Simulation summary

formula	symmetry	system	functional	¹⁷O Fermi contact term [MHz]	A_dip(¹⁷O) (A∥ = A_iso + 2A_dip) [MHz]	¹⁷O quadrupolar coupling constant CQ [MHz]	net spin within the atom's Voronoi cell [electrons]
monoclinic HfO2	P21/c	Sn(Hf)-Ti(Hf), charge -1, spin 1/2, about C1 symmetry, nucleus: O with 1 Hf at 2.01 Å, 1 Ti at 2.04 Å and 1 Sn at 2.08 Å, 2.04 Å from the atom with the most spin	PBEsol on HSE06 geometries	4.41	-1.22	1.69	0.010